First-principles data

At the DFT (PBEsol) level, a substitutional Pb impurity at the Ag site (6-fold site) in orthorhombic Ag₂S (silver sulphide) (Cmcm) (1 of 16 replaced) shows an a-axis lattice constant of 4.615 Å, a b of 6.933 Å, a lattice parameter c of 7.679 Å, a mean distance between the dopant and its 2 nearest neighbours of 2.929 Å and a ΔV/V (per-atom volumes) of 1.996 %.

According to DFT (r2SCAN), a substitutional Mg impurity at the Ca site (site 2 of 2) in two-layer pseudowollastonite (calcium metasilicate) (C2/c) (1 of 6 replaced) has an a-axis lattice constant of 11.67 Å, a b of 6.840 Å, a lattice parameter c of 10.54 Å and a ΔV/V (per-atom volumes) of -1.569 %.

At the DFT (r2SCAN) level, a substitutional Si impurity at the Ga site in orthorhombic ZrAuGa (Pnma) (1 of 8 replaced) shows an a-axis lattice constant of 6.751 Å, a b of 4.054 Å, a lattice parameter c of 7.867 Å, a mean distance between the dopant and its 9 nearest neighbours of 2.734 Å and a ΔV/V (per-atom volumes) of -0.451 %.

At the hybrid DFT (HSE06) level, a substitutional Ca impurity at the Mg site (site 1 of 3) in monoclinic Mg₃SeTe₂ (Cc) (1 of 18 replaced) shows an a-axis lattice constant of 7.730 Å, a b of 13.40 Å, a lattice parameter c of 7.756 Å, a mean distance between the dopant and its 4 nearest neighbours of 2.928 Å and a ΔV/V (per-atom volumes) of 1.635 %.

At the DFT (r2SCAN) level, a substitutional Ca impurity at the Ag site in chalcopyrite silver aluminium sulfide (1 of 8 replaced) shows an a-axis lattice constant of 5.820 Å, a lattice parameter c of 10.29 Å, a mean distance between the dopant and its 4 nearest neighbours of 2.707 Å and a ΔV/V (per-atom volumes) of 2.640 %.

According to hybrid DFT (HSE06), a substitutional Mn impurity at the Ge site (site 3 of 3) in triclinic CaGe₂O₅ (1 of 8 replaced) has an a-axis lattice constant of 5.393 Å, a b of 5.598 Å, a lattice parameter c of 6.874 Å, a mean distance between the dopant and its 4 nearest neighbours of 1.762 Å and a ΔV/V (per-atom volumes) of -0.526 %.

According to DFT (r2SCAN), a substitutional Pd impurity at the Cu site in tetragonal Ti₃WCu₂ (P4/mmm) (6.25% Pd doping) has an a-axis lattice constant of 3.146 Å, a lattice parameter c of 9.076 Å, a mean distance between the dopant and its 14 nearest neighbours of 2.894 Å and a ΔV/V (per-atom volumes) of 0.482 %.

According to DFT (r2SCAN), a substitutional Sc impurity at the Ca site (site 3 of 3) in monoclinic Ca₅Ga₂N₄ (P2₁/c) (1 of 20 replaced) has an a-axis lattice constant of 6.033 Å, a b of 14.15 Å, a lattice parameter c of 4.833 Å, a mean distance between the dopant and its 4 nearest neighbours of 2.191 Å and a ΔV/V (per-atom volumes) of -1.357 %.

At the DFT (r2SCAN) level, a substitutional Sb impurity at the Ge site in tetragonal Cs₃GeF₇ (P4/mbm) (1 of 4 replaced) shows an a-axis lattice constant of 8.416 Å, a lattice parameter c of 6.315 Å, a mean distance between the dopant and its 6 nearest neighbours of 2.032 Å and a ΔV/V (per-atom volumes) of 2.506 %.

According to DFT (r2SCAN), a substitutional Si impurity at the Te site in zinc-blende cadmium telluride (25% Si doping) has an a-axis lattice constant of 6.412 Å, a mean distance between the dopant and its 4 nearest neighbours of 2.593 Å and a ΔV/V (per-atom volumes) of -6.537 %.

At the DFT (r2SCAN) level, a substitutional Tl impurity at the Ga site in monoclinic In₂GaAlS₆ (C2/c) (1 of 4 replaced) shows an a-axis lattice constant of 11.59 Å, a b of 15.71 Å, a lattice parameter c of 6.042 Å, a mean distance between the dopant and its 4 nearest neighbours of 2.531 Å and a ΔV/V (per-atom volumes) of 2.147 %.

At the DFT (PBEsol) level, a substitutional Pb impurity at the Al site in cubic Fe₅Al₃ (Im3̄m) (1 of 12 replaced) shows an a-axis lattice constant of 5.682 Å, a mean distance between the dopant and its 8 nearest neighbours of 2.529 Å and a ΔV/V (per-atom volumes) of 2.722 %.